We ran DFT (PBEsol) on tetragonal TaRu3Si2 [P4/mmm] (remark: doubtful: the average over energy may be far from the value at the Fermi level itself, and can even change the other way) and found that its density of states within about 0.4 eV of the Fermi level is 0.526 states/eV per atom.
When a free-standing 2D crystal of monoclinic Hf2TiS5Se [Cm] (1-layer-thick film) is calculated with HISS, the theoretical smallest direct gap is 1.743 eV.
We ran r2SCAN+SOC on the monoclinic La2AlSi(110) surface [P21/m] (film thickness 10.0 Å) (remark: doubtful: it includes the strain energy of another functional's geometry) and found that its surface energy is 1.11 J/m².
We ran DD-RSH-CAM on As substituting for C in BaCF [C2/m] (1 in 8) and found that its theoretical gap between filled and empty levels is 2.296 eV, its net spin moment of the cell is 1 μB and its largest spin moment on one atom is 0.327 μB.